First-principles data

TM run on Ba3O2 (space group I41md), (110) surface, 5.5 Å film (remark: doubtful: it includes the strain energy of another functional's geometry) finished: E_surf = 0.34 J/m^2
DFT (r2SCAN) run on Y4N3 (space group I4/mmm), (100) surface, 4.9 Å film finished: E_surf = 1.00 J/m^2
BEEF-vdW run on NiRuLaAs2 (space group P4/nmm, #129), (100)-oriented surface, thickness t = 6.4 Å (remark: doubtful: it includes the strain energy of another functional's geometry) finished: E_surf = 1.21 J/m^2
DFT (r2SCAN) run on CuNaBrI (space group P3m1, #156), (11-20)-oriented surface, thickness t = 8.7 Å finished: E_surf = 0.13 J/m^2
DFT (PBEsol) run on In3Ti2 (space group P4/m, #83), (110)-oriented surface, thickness t = 9.5 Å finished: E_surf = 1.40 J/m^2
r2SCAN+D3(BJ) run on ScYSi (space group I4/mmm, #139), (100)-oriented surface, thickness t = 4.2 Å finished: E_surf = 1.43 J/m^2
SevenNet-0 (machine-learned potential) run on Ga2Ni5Sb (space group I4/mmm, #139), (100)-oriented surface, thickness t = 7.5 Å finished: E_surf = 1.17 J/m^2
DFT (r2SCAN) run on BaMgCu2 (space group R-3m), (11-20) surface, 6.8 Å film finished: E_surf = 0.72 J/m^2
hybrid DFT (HSE06) run on monoclinic aluminium niobate, (110)-oriented surface, thickness t = 7.2 Å finished: E_surf = 0.77 J/m^2
DFT (r2SCAN) run on Ba4SbBiO (space group I4mm, #107), (100)-oriented surface, thickness t = 5.2 Å finished: E_surf = 0.45 J/m^2
PET-MAD-S 1.6 (machine-learned potential) run on BaBe2N2 (space group I4/mcm), (101) surface, 9.3 Å film finished: E_surf = 1.06 J/m^2
DFT (LDA) run on NiMnSrAs2 (space group I-4m2, #119), (100)-oriented surface, thickness t = 6.0 Å (remark: doubtful: it includes the strain energy of another functional's geometry) finished: E_surf = 1.41 J/m^2
r2SCAN+D3(BJ)-ATM run on LaSrO4 (space group Cm, #8), (010)-oriented surface, thickness t = 6.1 Å finished: E_surf = 0.92 J/m^2
hybrid DFT (HSE06) run on Co3Hf2Sc2 (space group R-3m, #166), (10-11)-oriented surface, thickness t = 11.2 Å (remark: doubtful: it includes the strain energy of another functional's geometry) finished: E_surf = 1.93 J/m^2
hybrid DFT (HSE06) run on InCu3Au (space group Imma, #74), (001)-oriented surface, thickness t = 6.4 Å (remark: doubtful: it includes the strain energy of another functional's geometry) finished: E_surf = 1.09 J/m^2
DFT (r2SCAN) run on ZnIr2Cr (space group P4/mmm, #123), (110)-oriented surface, thickness t = 5.8 Å (remark: doubtful: it includes the strain energy of another functional's geometry) finished: E_surf = 2.60 J/m^2
HISS run on Cd3Se2Te (space group Imm2, #44), (100)-oriented surface, thickness t = 13.2 Å (remark: doubtful: it includes the strain energy of another functional's geometry) finished: E_surf = 0.31 J/m^2
DFT (LDA) run on NiPt4 (space group I4/m, #87), (110)-oriented surface, thickness t = 8.6 Å (remark: doubtful: it includes the strain energy of another functional's geometry) finished: E_surf = 2.95 J/m^2
r2SCAN+D3(BJ) run on La3ScO6 (space group Amm2), (010) surface, 9.3 Å film finished: E_surf = 1.69 J/m^2
DFT (LDA) run on Mg2GeSiO6 (space group P2_1/c, #14), (010)-oriented surface, thickness t = 10.1 Å (remark: doubtful: it includes the strain energy of another functional's geometry) finished: E_surf = 1.75 J/m^2
hybrid DFT (HSE06) run on Zn3Cd2STe4 (space group R3m, #160), (11-20)-oriented surface, thickness t = 4.3 Å finished: E_surf = 0.13 J/m^2
MACE-MPA-0 (machine-learned potential) run on PbBa2F6 (space group Immm, #71), (001)-oriented surface, thickness t = 12.8 Å finished: E_surf = 0.54 J/m^2
DFT (PBEsol) run on MgZnO2 (space group Pmma), (100) surface, 10.6 Å film finished: E_surf = 0.88 J/m^2
hybrid DFT (HSE06) run on magnesium carbodiimide (space group P6_3/mmc, #194), (11-20)-oriented surface, thickness t = 4.9 Å finished: E_surf = 0.78 J/m^2
PET-OMat-S (machine-learned potential) run on LaCa4Se5 (space group I4/mmm, #139), (110)-oriented surface, thickness t = 8.9 Å finished: E_surf = 0.38 J/m^2
r2SCAN+SOC run on Ca2Sc2Sb2P (space group I4/mmm), (100) surface, 9.7 Å film (remark: doubtful: it includes the strain energy of another functional's geometry) finished: E_surf = 0.63 J/m^2
vdW-DF2 run on Sr2O5I (space group C2, #5), (001)-oriented surface, thickness t = 16.9 Å (remark: doubtful: it includes the strain energy of another functional's geometry) finished: E_surf = 0.61 J/m^2
DFT (PBEsol) run on GaRu4Sc5 (space group P4/mmm, #123), (110)-oriented surface, thickness t = 9.1 Å finished: E_surf = 1.96 J/m^2
DFT (PBEsol) run on Cu2LaMg (space group P6_3/mmc, #194), (10-10)-oriented surface, thickness t = 11.9 Å finished: E_surf = 1.34 J/m^2
HSE12s run on Bi2Y2Ba2S (space group I4/mmm, #139), (100)-oriented surface, thickness t = 5.2 Å (remark: doubtful: it includes the strain energy of another functional's geometry) finished: E_surf = 0.56 J/m^2
PET-OMat-S (machine-learned potential) run on ZrInAgTe3 (space group P2_1/m, #11), (010)-oriented surface, thickness t = 10.2 Å finished: E_surf = 0.28 J/m^2
BEEF-vdW run on AlLaGe2 (space group Cmcm, #63), (001)-oriented surface, thickness t = 4.7 Å (remark: doubtful: it includes the strain energy of another functional's geometry) finished: E_surf = 0.56 J/m^2